Simulation summary

amorphous Al2O3 surface with an OH density of 7.2 nm⁻², reaction O-[C3H7Cl2Si]* + MoCl5 → O-MoCl4* + [C3H7Cl2Si]Cl at a full inhibitor layer of trichloro(propyl)silane (bound by Si(nPr)Cl3 + H* → SiC3H7Cl2* + HCl; 2.7 per nm²), less one molecule per cell,, in-plane cell area 1.11 nm²
functional: rev-vdW-DF2//r²SCAN+rVV10
remark: not checked against measurements; an unconfirmed saddle; one patch of a glass that a learned potential made; the slab has a lower form
E_TS − E(separated reactants): 0.37 eV
surface reaction barrier starting from the adsorbed state: 1.52 eV

antipolar o-ZrO2 (Pbca) with 12.5% of cation sites occupied by La and 12.5% by Ta, stress-free, Zr24La4Ta4O64 SQS supercell, one configuration
functional: HSE06 on r²SCAN+rVV10 geometries
remark: not checked against measurements; the polar phase is strongly distorted
total energy difference with respect to the polar Pca2_1 polymorph: 19.0 meV per formula unit

system of two uncharged Ge atoms in free space, in the lowest electronic state located
functional: scalar-relativistic r²SCAN
ΔE from the lowest to the next-lowest electronic configuration found at R = 2 Å: 0.54 eV

amorphous SiO2 surface with an OH density of 4.1 nm⁻², tetrakis(ethylmethylamido)hafnium adsorbed on a full inhibitor layer of butylphosphonic acid (bound by BuPO3H2 + OH* → PC4H10O3* + H2O; 3.4 per nm²), 1.45 nm² supercell, gas pressure 10 Pa
functional: transition-state theory on ωB97M-V//r²SCAN+rVV10
remark: not checked against measurements; one patch of a glass that a learned potential made; the slab has a lower form; with estimated vibrations
log10 of the equilibrium fractional coverage by the intact molecule at 250 °C, ignoring reactions: -6.7

the gas-phase dissociation RhCl3⁻ → RhCl2⁻ + Cl
functional: ωB97M-V//ωB97X-D3(BJ)
remark: not checked against measurements; a ground state's spin is unsure
energy change on dissociation at 0 K: 2.80 eV

reaction Ni(dmap)2(g) + 3 SiH2Cl2(g) → NiSi2(s) + CH3N(CH3)CH2C(CH3)O(g) + CH3NCH2(g) + SiCl2(g) + 3/2 C2H2(g) + 5/2 H2(g) + 4 HCl(g) + H2O(g), dmap: 1-dimethylamino-2-propoxide
functional: CCSD(T) with measured sublimation enthalpies and rev-vdW-DF2's formation energy of the solid
ΔH_298K for the reaction: 8.27 eV

aqueous conversion of [WO2(C2H3O2)(OH)3]²⁻ (distorted octahedral, singlet, ligand bound by 1 carboxyl O) to [WO3(C2H3O2)(OH)]²⁻ (trigonal bipyramidal, singlet, ligand bound by 1 carboxyl O), balanced by liquid water; ligand, in any protonation state: acetate
functional: r²SCAN-D4/SMD//B3LYP-D4 with no outer waters
remark: not checked against measurements
standard ΔG at 25 °C: -16.6 kJ mol⁻¹

skutterudite-type NiSb3, r²SCAN geometry
functional: PBEsol + Boltzmann transport with a constant mean free path
remark: the same calculation in r2SCAN missed its lab check
n_H(295 K) from the magnitude of the mean Hall coefficient: 0.872 ×10²² cm⁻³
Hall mobility at 295 K divided by the mean free path in nm: 4.14 cm²/(V s)